Q: What does GGA-PBEsol give for trigermanium tetranitride in P31c (-2.25% uniaxial strain parallel to [1-100])?
A: The uniaxial stress, positive in tension is -5.236 GPa.